Calculated properties

| Crystal | Symmetry | Theory | Density [g/cc] | Signed distance to the hull of all other phases (positive above) [meV per atom] | Cohesive energy per atom [eV/atom] | DOS at the Fermi level [per eV per atom] |
|---|---|---|---|---|---|---|
| InO | Pm-3m, cubic | r2SCAN meta-GGA | 7.89 | 1088 | 3.08 | 0.75 |